Formula  Symmetry  Case  Functional  Result
Ag1 Sb1 Se1  C2/m  constrained to the AgSbTe lattice  LDA  electronic DOS in a window of about ±0.2 eV centered on the Fermi energy 0.201 states/eV per atom
Ga1 Pt2 Sc3  P4/mmm  -  LDA  electronic DOS in a window of about ±0.2 eV centered on the Fermi energy 0.525 states/eV per atom
Cr1 Ti4  I4/m  -  PBEsol  electronic DOS in a window of about ±0.2 eV centered on the Fermi energy 1.410 states/eV per atom; polycrystalline shear modulus in the Voigt-Reuss-Hill approximation 39.99 GPa; VRH Young's modulus 108.5 GPa; elastic stiffness c11 172.1 GPa; elastic stiffness c12 104.3 GPa; elastic stiffness c13 87.00 GPa
Cu1 Hf1 W1  P4/nmm  -  HSE06  electronic DOS in a window of about ±0.2 eV centered on the Fermi energy 0.355 states/eV per atom; polycrystalline shear modulus in the Voigt-Reuss-Hill approximation 85.97 GPa; VRH Young's modulus 222.2 GPa; elastic stiffness c11 302.3 GPa; elastic stiffness c12 128.6 GPa; elastic stiffness c13 115.5 GPa
L21 Fe2GaV  -  -2.25% (001) biaxial strain, out-of-plane dimension fixed  WC  electronic DOS in a window of about ±0.2 eV centered on the Fermi energy 0.141 states/eV per atom
AgGaSe2  R-3m  -  LDA  electronic DOS in a window of about ±0.2 eV centered on the Fermi energy 0.074 states/eV per atom
zirconium(IV) telluride  R-3m  -  HSE06+D3(BJ)  electronic DOS in a window of about ±0.2 eV centered on the Fermi energy 0.203 states/eV per atom; mean Fermi velocity ⟨vF⟩ 5.889 10⁵ m/s
Ti4PtLi  P4/mmm  -0.8% biaxial strain in the (110) plane  r²SCAN  electronic DOS in a window of about ±0.2 eV centered on the Fermi energy 0.534 states/eV per atom; elastic strain energy 0.880 meV atom⁻¹; average in-plane stress (σxx + σyy)/2 (tensile > 0) -1.127 GPa